Computed values

freestanding (110)-oriented film of rocksalt MgO (Fm-3m, 10 cation layers thick), 2×2 cell, with 1 × (3 O replaced by 2 N) on each face per 50 Å² cell
functional: r2SCAN+rVV10
remark: not checked against measurements
diagonal component of the surface stress tensor along the 5.92 Å cell edge (tension positive): -5.20 N/m
surface stress ⊥ 5.92 Å cell edge (+ tensile, − compressive): 0.20 N/m
absolute value of the shear surface stress τ_xy with x parallel to the 5.92 Å lattice vector: 0.00 N/m